Simulation summary

amorphous 60TiO₂-40ZrO₂ (mol%) was studied in r2SCAN with HSE06's shift (remark: a learned potential made the glass), where its calculated band gap energy by the Tauc method equals 4.12 eV and its RI at 633 nm equals 2.338.
amorphous Ti89Ge11 oxide was studied in r2SCAN with HSE06's shift (remark: a learned potential made the glass), where its calculated band gap energy by the Tauc method equals 4.09 eV and its RI at 633 nm equals 2.325.
Within r2SCAN with HSE06's shift, amorphous 78Ta₂O₅-22La₂O₃ (mol%) (remark: a learned potential made the glass) is found to have a calculated band gap energy by the Tauc method of 4.81 eV and a RI at 633 nm of 2.081.
Within r2SCAN with HSE06's shift, amorphous Al₀.₃₈Hf₀.₃₃Si₀.₂₉O₁.₃₆₂N₀.₂₉₉ (remark: a learned potential made the glass) is found to have a calculated band gap energy by the Tauc method of 4.96 eV and a RI at 633 nm of 1.883.
Within r2SCAN with HSE06's shift, amorphous 28.2Bi₂O₃-51.3SiO₂-20.5PbO (mol%) (remark: a learned potential made the glass) is found to have a calculated band gap energy by the Tauc method of 3.64 eV and a RI at 633 nm of 2.062.
Within r2SCAN with HSE06's shift, amorphous 60B₂O₃-40Al₂O₃ (mol%) (remark: a learned potential made the glass) is found to have a calculated band gap energy by the Tauc method of 6.87 eV and a RI at 633 nm of 1.551.
Within r2SCAN with HSE06's shift, amorphous Ge27Te51Se22 (remark: a learned potential made the glass; this method failed a lab check: Tauc gap, between like materials) is found to have a calculated band gap energy by the Tauc method of 0.854 eV.
amorphous Si72Mg23B5 oxynitride with 43% N was studied in r2SCAN with HSE06's shift (remark: a learned potential made the glass), where its calculated band gap energy by the Tauc method equals 5.36 eV and its RI at 633 nm equals 1.743.
amorphous Hf₀.₅₃Zr₀.₄₇O₁.₃₃₃N₀.₄₄₄ was studied in r2SCAN with HSE06's shift (remark: a learned potential made the glass), where its calculated band gap energy by the Tauc method equals 3.59 eV and its RI at 633 nm equals 2.361.
amorphous Si₀.₄₅B₀.₃₆Al₀.₁₉O₀.₇₇₄N₀.₆₃₄ was studied in r2SCAN with HSE06's shift (remark: a learned potential made the glass), where its calculated band gap energy by the Tauc method equals 5.06 eV and its RI at 633 nm equals 1.764.
amorphous 22Al₂O₃-43.9MgO-34.1HfO₂ (mol%) was studied in r2SCAN with HSE06's shift (remark: a learned potential made the glass), where its calculated band gap energy by the Tauc method equals 5.75 eV and its RI at 633 nm equals 1.814.
amorphous 76.1SnO₂-8.7Al₂O₃-15.2WO₃ (mol%) was studied in r2SCAN with HSE06's shift (remark: a learned potential made the glass), where its calculated band gap energy by the Tauc method equals 3.30 eV and its RI at 633 nm equals 2.012.
Within r2SCAN with HSE06's shift, amorphous Al54Hf27Y19 oxide (remark: a learned potential made the glass) is found to have a calculated band gap energy by the Tauc method of 5.83 eV and a RI at 633 nm of 1.859.
amorphous Si74Ba26 oxide was studied in r2SCAN with HSE06's shift (remark: a learned potential made the glass), where its calculated band gap energy by the Tauc method equals 6.32 eV and its RI at 633 nm equals 1.583.
Within r2SCAN with HSE06's shift, amorphous Al₀.₈₈Sr₀.₁₂O₀.₇₀₅N₀.₄₉ (remark: a learned potential made the glass) is found to have a calculated band gap energy by the Tauc method of 4.21 eV and a RI at 633 nm of 1.854.
amorphous As₄₆Ge₂₀Se₃₄ was studied in r2SCAN with HSE06's shift (remark: a learned potential made the glass; this method failed a lab check: Tauc gap, between like materials), where its calculated band gap energy by the Tauc method equals 1.11 eV.
Within r2SCAN with HSE06's shift, amorphous In20Ge17Te63 (remark: a learned potential made the glass; this method failed a lab check: Tauc gap, between like materials) is found to have a calculated band gap energy by the Tauc method of 0.644 eV.
Within r2SCAN with HSE06's shift, amorphous Si78Mg22 oxynitride with 78% N (remark: a learned potential made the glass) is found to have a calculated band gap energy by the Tauc method of 4.88 eV and a RI at 633 nm of 1.935.
amorphous Ge₁₅Se₆₆Te₁₉ was studied in r2SCAN with HSE06's shift (remark: a learned potential made the glass; this method failed a lab check: Tauc gap, between like materials), where its calculated band gap energy by the Tauc method equals 1.23 eV.
amorphous As₄₁Te₂₆Se₂₀S₁₃ was studied in r2SCAN with HSE06's shift (remark: a learned potential made the glass; this method failed a lab check: Tauc gap, between like materials), where its calculated band gap energy by the Tauc method equals 0.992 eV.
amorphous 49.7ZrO₂-32.8TiO₂-11.6HfO₂-5.8Y₂O₃ (mol%) was studied in r2SCAN with HSE06's shift (remark: a learned potential made the glass), where its calculated band gap energy by the Tauc method equals 4.39 eV and its RI at 633 nm equals 2.195.
Within r2SCAN with HSE06's shift, amorphous 63SiO₂-22MgO-15ZrO₂ (mol%) (remark: a learned potential made the glass) is found to have a calculated band gap energy by the Tauc method of 6.00 eV and a RI at 633 nm of 1.613.
amorphous Si46Te54 was studied in r2SCAN with HSE06's shift (remark: a learned potential made the glass; this method failed a lab check: Tauc gap, between like materials), where its calculated band gap energy by the Tauc method equals 1.17 eV.
Within r2SCAN with HSE06's shift, amorphous Si₀.₆₁Al₀.₃₉O₀.₅₅₅N₀.₈₃₃ (remark: a learned potential made the glass) is found to have a calculated band gap energy by the Tauc method of 5.02 eV and a RI at 633 nm of 1.880.
Within r2SCAN with HSE06's shift, amorphous Hf68Lu32 oxide (remark: a learned potential made the glass) is found to have a calculated band gap energy by the Tauc method of 5.47 eV and a RI at 633 nm of 2.054.
amorphous 36.5B₂O₃-22.2Na₂O-41.3SiO₂ (mol%) was studied in r2SCAN with HSE06's shift (remark: a learned potential made the glass), where its calculated band gap energy by the Tauc method equals 6.70 eV and its RI at 633 nm equals 1.482.
Within r2SCAN with HSE06's shift, amorphous 60HfO₂-21SrO-10TiO₂-9ZrO₂ (mol%) (remark: a learned potential made the glass) is found to have a calculated band gap energy by the Tauc method of 4.72 eV and a RI at 633 nm of 2.028.
amorphous 25La₂O₃-42.5SiO₂-32.5HfO₂ (mol%) was studied in r2SCAN with HSE06's shift (remark: a learned potential made the glass), where its calculated band gap energy by the Tauc method equals 5.87 eV and its RI at 633 nm equals 1.881.
Within r2SCAN with HSE06's shift, amorphous 55.3HfO₂-14.5Al₂O₃-11.3Ta₂O₅-18.9ZrO₂ (mol%) (remark: a learned potential made the glass) is found to have a calculated band gap energy by the Tauc method of 5.03 eV and a RI at 633 nm of 2.042.
Within r2SCAN with HSE06's shift, amorphous 32.6Ga₂O₃-39.4SnO₂-18.9In₂O₃-9.1WO₃ (mol%) (remark: a learned potential made the glass) is found to have a calculated band gap energy by the Tauc method of 3.05 eV and a RI at 633 nm of 1.993.
Within r2SCAN with HSE06's shift, amorphous Ge23Ga17Se60 (remark: a learned potential made the glass; this method failed a lab check: Tauc gap, between like materials) is found to have a calculated band gap energy by the Tauc method of 1.57 eV.
Within r2SCAN with HSE06's shift, amorphous Si₀.₉B₀.₁O₀.₄₆₆N₀.₉₉ (remark: a learned potential made the glass) is found to have a calculated band gap energy by the Tauc method of 4.78 eV and a RI at 633 nm of 1.867.